orthorhombic TaNbCN (Pmm2), SL with (m, n) = (2, 2) by DFT (PBEsol) → formation energy -0.82 eV per atom
monoclinic ScVSiGe (P21), SL with (m, n) = (2, 2) by WC → formation energy -0.58 eV per atom
orthorhombic HfZrTiSnO8 (C222), SL with (m, n) = (2, 2) by SevenNet-l3i5+D3(BJ) (machine-learned potential) → formation energy -2.88 eV per atom
hexagonal HfTiZr2N4 (P-6m2), SL with (m, n) = (1, 1) by DFT (PBEsol) → formation energy -1.84 eV per atom
orthorhombic SrGaSi (Pmna), SL with (m, n) = (2, 2) by DFT (PBE) → formation energy -0.41 eV per atom
monoclinic W6ReMo (P2/m), SL with (m, n) = (1, 1) by PET-OMAD-S (machine-learned potential) → formation energy 0.02 eV per atom
HfGeSi (F222) by WC (remark: doubtful: it includes the strain energy of another functional's geometry) → formation energy -0.54 eV per atom
rhombohedral BaSrCuO2Br (R3m), SL with (m, n) = (1, 1) by DFT (LDA) → formation energy -2.30 eV per atom
monoclinic HfTiBC (Pc), SL with (m, n) = (2, 2) by PET-MAD-S 1.6 (machine-learned potential) (remark: doubtful: it relaxed to a cell whose proportions differ from the given one's by over 8%) → formation energy -0.69 eV per atom
anti-Ruddlesden–Popper Ca4As2O (I4/mmm) by PW91 (remark: doubtful: it includes the strain energy of another functional's geometry) → formation energy -1.85 eV per atom
orthorhombic Hf4Pt2AlGa (Pmmm), SL with (m, n) = (1, 1) by LAK (remark: doubtful: it includes the strain energy of another functional's geometry) → formation energy -0.67 eV per atom
trigonal In3AsSb2 (P3m1) by rVV10 (remark: doubtful: it includes the strain energy of another functional's geometry) → formation energy -0.09 eV per atom
tetragonal NaAgIn2Se4 (I-4), SL with (m, n) = (1, 1) by DFT (PBEsol) → formation energy -0.56 eV per atom
La3Pb (Pm-3m) by AM05 (remark: doubtful: it includes the strain energy of another functional's geometry) → formation energy -0.40 eV per atom
MoB4 (Immm) by DFT (r2SCAN) → formation energy -0.17 eV per atom
monoclinic YScAlInN4 (Cm), SL with (m, n) = (1, 1) by SCAN (remark: doubtful: it includes the strain energy of another functional's geometry) → formation energy -1.26 eV per atom